First-principles data

We ran r2SCAN meta-GGA on Mo3CrRh11Pt [Pmm2] and found that its volume is 14 Å³ per atom.
We ran r2SCAN+U on Fe3O2F5 [#14] and found that its bulk modulus is 98 GPa.